First-principles data

Calculations on rhombohedral ZrTaCSi [R3m] with PBEsol yield an enthalpy of formation of -0.64 eV per atom.
With PBE, we obtain for orthorhombic HfZr3Se8 [Amm2] an enthalpy of formation of -1.07 eV per atom.
Calculations on Na2H2OTe [Pm] with SevenNet-0 (machine-learned potential) yield an enthalpy of formation of -0.85 eV per atom.
With PBE, we obtain for monoclinic KFeSSe [Cc] (remark: not the ground state) an enthalpy of formation of -0.71 eV per atom.